Simulation summary

DD-PBE0 on HSE06 geometries predicts that the complex formed by Sc incorporated on the Hf sublattice and Ti incorporated on the Hf sublattice (Sc_{Hf}–Ti_{Hf}) in monoclinic HfO₂ (charge 0, spin 1/2, about C1 symmetry, nucleus: O with 2 Hf at 2.04 to 2.05 Å and 1 Sc at 2.12 Å, 2.7 Å from the atom with the most spin) (remark: a lower, rearranged state exists) has an isotropic ¹⁷O hyperfine constant A_iso of -7.26 MHz, an A_dip(¹⁷O) (A∥ = A_iso + 2A_dip) of -9.64 MHz, a quadrupolar coupling constant χ of oxygen-17 of 1.10 MHz and an integrated spin magnetization in the atom's Voronoi volume of 0.055 electrons.